{"formula": "Y3(SeO3)4F", "sg": "P63", "xc": "HSE06 hybrid DFT", "calculated least direct gap [eV]": 6.23, "calculated band gap with spin-orbit coupling [eV]": 6.18}
{"formula": "C6H4CdN6O8Pb2", "sg": "C2/c", "xc": "HSE06 hybrid DFT", "calculated least direct gap [eV]": 5.09, "calculated band gap with spin-orbit coupling [eV]": 4.91, "calculated least direct gap with spin-orbit coupling [eV]": 4.91}